First-principles data

Crystal  Symmetry  Case  Functional  Remark  Result
C18H4Cl4N4S4  P-1, #2  at a pressure of 2 GPa  DD-r2SCANH  doubtful: the k-mesh, or the interpolation on it, may be too coarse  computed band gap 2.1 eV
Al2GaSe3  C2/m, #12  -  r2SCAN+D3(BJ)  -  formation energy -0.8 eV per atom
Ti4CoPt  P4/mmm  -  DFT (LDA)  doubtful: it includes the strain energy of another functional's geometry  formation energy -0.5 eV per atom
AuCeOS  Cmme, #67  under +3.6% shear between [010] and [001]  PET-OMat-S (machine-learned potential)  -  energy relative to the unstrained cell 0.930 meV/atom; shear stress 0.465 GPa